At the PBE0-D3(BJ)//ωB97X-D3(BJ) level, the gas-phase ion-pair formation e⁻ + AsCl2(NEt2) → AsCl(NEt2)⁺ + Cl⁻ + e⁻ (remark: not checked against measurements) shows a thermochemical onset at 0 K of 6.43 eV.
According to optB88-vdW//rev-vdW-DF2, the surface reaction SiICH2CHCH2_ads → CH2CHCH2_ads + SiI_ads on CoSi2(111), Si termination (remark: not checked against measurements) has a ΔE_rxn (species adsorbed separately) of 0.22 eV.
At the hybrid DFT (HSE06) level, Ga_Si–B_Si in Si (elemental silicon) (charge -1, spin 1/2, about C3v symmetry, nucleus: Si with 4 Si at 2.36 to 2.37 Å, 5.77 Å from the atom with the most spin, mean of 3 alike) (remark: probably depends on the cell's size) shows a Voronoi atomic spin population ρ of 0.010 electrons and a p contribution to the site's PAW-sphere spin magnetisation of 0.004 electrons.
According to optB88-vdW//r2SCAN+rVV10, tetrakis(dimethylamido)hafnium adsorbed on a full inhibitor layer of 1,2,4-triazole (bound by triazole → C2H2N3* + ½ H2; 5.4 per nm²) on Cu (111), bare (1.48 nm² cell) (remark: not checked against measurements) has a ΔE_ads for the molecularly adsorbed state (negative = stable) of -2.20 eV.
According to B2GP-PLYP-D3(BJ)//ωB97X-D3(BJ), gaseous Mo(acac)2⁻ (quartet, rearranged, anion of: bis(acetylacetonato)molybdenum) (remark: the doublet is spin-contaminated, so the true gap may differ much; a ground state's spin is unsure) has a ΔE_el(quartet → doublet) of 0.04 eV.
According to DFT (r2SCAN), H trapped at a vacancy of Pd in Pd2Si [P-62m] (the lowest of the inequivalent Pd sites, H next to 2 Pd, including the vacancy's formation, H taken from H2 gas, removed Pd referred to the pure element) (remark: not checked against measurements) has a solution energy without ZPE correction of 1.89 eV and a solution energy E_sol including zero-point energy of 1.92 eV.
At the RPBE on rescaled r2SCAN geometries level, an unsupported (111) film with a thickness of 1.1 nm, made of Rh (metallic rhodium) [Fm-3m] (5 atomic layers, with 8 H atoms/nm² adsorbed in an ordered layer on the top face, 300 K, current along [1-21]) (remark: not checked against measurements; functionals differ widely on its moments) shows a ballistic conductance per unit width G/W of 23.8 G₀/nm, a ballistic conductance per unit cross-sectional area of 1.66 ×10¹⁵ S/m², a ballistic conductance per area normalized to the bulk value of 0.735, a σ/σ_bulk in the constant relaxation time approximation with τ = τ_bulk of 0.564 and a ballistic conductance ratio G/G_clean (same crystallographic direction) of 0.934.
According to ωB97M-V/SMD//B3LYP-D4, Si–O bond cleavage in Si(OSiH3)2(OH)-OSiH3 (a cluster model of SiO2) by OH⁻ in aqueous solution (3 further explicit waters, etchant at 1 mol/L, associative path) (remark: this method missed its lab check) has a ΔE_el(separated reactants → reactant complex) of -93.5 kJ/mol, an electronic energy of TS1 (Si–O bond formation and 2 H transfers) relative to the separated reactants of -35.2 kJ/mol, an electronic energy of the adduct intermediate relative to the separated reactants of -98.1 kJ/mol, an electronic energy of the second transition state (Si–O bond breaking) with respect to the isolated reactants of -60.1 kJ/mol and an electronic energy of the exit-channel complex relative to the separated-reactant asymptote of -91.0 kJ/mol.
At the CCSD(T)//ωB97X-D3(BJ) level, electron-impact ion-pair formation from gas-phase SiHCl2 giving SiHCl⁺ and Cl⁻ (remark: not checked against measurements) shows a thermochemical onset at 0 K of 8.93 eV.
At the scalar-relativistic r2SCAN level, a pair of neutral Rb and Nb atoms in vacuum (lowest electronic state found) shows a highest occupied one-electron energy level at an internuclear separation of 0.3 Å of -2.95 eV, a highest occupied one-electron energy level at an internuclear separation of 0.35 Å of -4.46 eV, a highest occupied one-electron energy level at an internuclear separation of 0.4 Å of -4.75 eV, a highest occupied one-electron energy level at an internuclear separation of 0.45 Å of -5.57 eV, a highest occupied one-electron energy level at an internuclear separation of 0.5 Å of -4.50 eV and a highest occupied one-electron energy level at an internuclear separation of 0.6 Å of -4.67 eV.
At the ωB97M-V//ωB97X-D3(BJ) level, the gas-phase dissociation Ge(CH2Ph)Cl3⁺ → Ge(CH2Ph)Cl2⁺ + Cl (remark: not checked against measurements) shows a D(0 K) of 2.58 eV.
According to hybrid DFT (HSE06), substitutional Ta on the Zr site in freestanding 1T-ZrS2 monolayer (remark: such sites, shapes and spins missed their lab check) has a total spin magnetization for charge state -1 of 2 μB, a nearest-neighbour Ta–S distance in charge state -1 of 2.50 Å, an atomic charge of Ta by Bader partitioning, total charge -1 of 2.00 e, a total spin magnetization for charge state -2 of 3 μB, a nearest-neighbour Ta–S distance in charge state -2 of 2.53 Å and an atomic charge of Ta by Bader partitioning, total charge -2 of 1.92 e.
According to DFT (r2SCAN), H_i–Zr_Hf in m-hafnium dioxide (charge -1, atom: Hf with 1 H at 2.00 Å and 7 O at 2.05 to 2.30 Å, 2.0 Å from the defect) has a ground-state Bader charge of Hf of 2.58 e and a Bader charge difference Δq of Hf (defective minus pristine crystal) of -0.07 e.
According to r2SCAN+rVV10, a Cl atom (in Cl2MoO; bonded to Mo, and to 2 W of the surface) of the adsorbed product of the step MoO2Cl2 → MoOCl2* + O* on bare (110)-oriented tungsten surface (coverage 0.88 per nm²) (remark: the product may have lower forms) has a r(Cl-Mo) of 2.69 Å, a d_min(Cl_ads–W_surf) of 2.55 Å, a distance from Cl to the farthest surface W atom bonded to it of 2.65 Å and a height above the topmost non-hydrogen atom of the adsorbate-free surface of 2.2 Å.
At the DFT (r2SCAN) level, an O atom (bonded to 3 Ga; 3.35 Å from the defect) at interstitial H (charge +1; as a hydroxyl; nearest metals Ga at 2.3 Å, Ga at 2.3 Å, Ga at 2.5 Å, Ga at 2.9 Å and In at 3.2 Å) in a-InGaO (In:Ga = 1:1) (remark: not checked against measurements; a learned potential made the glass; without the cell's charged background, about 0.2 eV higher per unit of positive charge; with the core hole its sign may differ) shows an O 1s BE shift (initial state only) vs. mean O BE of the defect-free film of -0.07 eV and an O 1s BE shift (initial state only, same atom, defective minus pristine) of 0.10 eV.
According to r2SCAN on r2SCAN+rVV10 geometries, the reaction Si-C + NH3 → Si-NH2 + H-C of one molecule with one Si-C bond in hydrogenated amorphous silicon carbonitride (SiCN:H) with 21% H (modelled as Si46N32C26H28) (at one 1.91 Å bond picked as typical, with the attacked Si bonded to 2 N and 2 C, and the leaving C to 4 Si at angles of 98°, 118° and 137° to the bond) (remark: not checked against measurements; the glass is a bond-switching model; this glass's gap and easiest reactions may be those of defects) has an insertion energy of the intact molecule from the gas phase to a site beside the bond in the empty glass of -0.26 eV.
According to ωB97M-V//ωB97X-D3(BJ), the gas-phase dissociation ZnMe(NMe2)⁻ → ZnMe⁻ + NMe2 (remark: not checked against measurements; the ion is at best metastable) has a D(0 K) of 1.82 eV.
According to a collision-limit estimate on CCSD(T)//PBE0-D3(BJ), the gas-phase reaction Hf(MeCp)I3 → Hf(MeCp)I2 + I (remark: not checked against measurements) has a log10 of an upper bound on the high-pressure rate constant in s⁻¹ at 200 °C of -20.5, a log10 of an upper bound on the high-pressure rate constant in s⁻¹ at 300 °C of -13.9 and a log10 of an upper bound on the high-pressure rate constant in s⁻¹ at 400 °C of -9.2.
According to LAK + Boltzmann transport with a constant relaxation time, tetragonal titanium dodecaberyllide (r2SCAN structure) (remark: the same calculation in r2SCAN missed its lab check on Hall coefficients for a constant mean free path; so anisotropic that a polycrystal's value can lie far from the mean) has a low-field Hall coefficient R_0 for H ∥ a at T = 295 K of 1.94 ×10⁻¹⁰ m³/C, a low-field ordinary Hall coefficient R_H at 295 K for B ∥ c of 6.37 ×10⁻¹⁰ m³/C and a directional mean of the ordinary Hall coefficient for ω_cτ ≪ 1 at 295 K (R_H < 0 for electrons) of 3.42 ×10⁻¹⁰ m³/C.
At the rev-vdW-DF2 level, CHCCHCCHCHO/Ru(0001) shows a shortest interfacial C–Ru bond, adsorbate C to surface Ru of 2.04 Å, a shortest interfacial H–Ru bond, adsorbate H to surface Ru of 1.87 Å, a shortest interfacial O–Ru bond, adsorbate O to surface Ru of 2.10 Å, a longest C–C bond in the adsorbed species of 1.45 Å, a C-H bond length of the adsorbed species of 1.20 Å and a C-O bond length of the adsorbed species of 1.31 Å.
At the ωB97M-V/SMD//B3LYP-D4 with 12 explicit outer waters plus a DLPNO-CCSD(T) correction found without them level, the aqueous equilibrium [TaO(OH)3(H2O)2] + C3H7NO2 ⇌ [TaO(C3H7NO2)(OH)3(H2O)] + H2O (ligand, in any protonation state: L-alaninate) (remark: not checked against measurements, and ωB97M-V/SMD's mean absolute error on binding constants is 1.8 log units) shows a log_10 K (25 °C) of 0.2.
At the RPBE//rev-vdW-DF2 level, the reaction Mo(HBr)(NH)Br2* → Mo(NH)Br2* + HBr* on Mo/N-terminated β-Mo2N(001) (remark: this method puts whole depositions too far uphill) shows a ΔE_rxn (species adsorbed separately) of -0.08 eV.
According to LAK on r2SCAN geometries, a Ga atom (bonded to 4 O at 1.78 to 1.91 Å) in amorphous In-Ga-Zn oxide (In:Ga:Zn = 2:1:1) (defect-free, quenched sample 7) (remark: such values missed their lab check; a learned potential made the glass; the sign means little, as η is near 1) has a ⁷¹Ga quadrupolar coupling constant C_Q of -17.5 MHz.
At the DFT (r2SCAN) level, an O atom (bonded to 3 In and 1 Zn at 2.01 to 2.15 Å) in amorphous In-Ga-Zn oxide (In:Ga:Zn = 3:1:1) (defect-free, quenched sample 4) (remark: such values missed their lab check; a learned potential made the glass) shows a ¹⁷O QCC (C_Q) of -1.30 MHz and an electric field gradient asymmetry parameter of 0.83.